Computed values

formula, case, theory, remark, "transition-state level, with the zero of energy at the separated reactants [eV]", Ea from the adsorbed state [eV]
a-HfO2 with an OH site density of 6.7 sites/nm², "reaction O-[C2H6ClSi]* + Hf(NMe2)4 → O-Hf(NMe2)3* + [C2H6ClSi]NMe2 (Hf(NMe2)4 = tetrakis(dimethylamido)hafnium) at a full inhibitor layer of dichlorodimethylsilane (bound by SiMe2Cl2 + H* → SiC2H6Cl* + HCl; 3.3 per nm²), less one molecule per cell,, 1.19 nm² supercell", rev-vdW-DF2//r²SCAN+rVV10, not checked against measurements; an unconfirmed saddle; one patch of a glass that a learned potential made, 1.14, 1.74